Compound; Space group; Method; Remark; Hole mass (harmonic mean over directions) [m_e]
LaAcCs2TeS3; Pm, No. 6; mBJ; doubtful; 0.945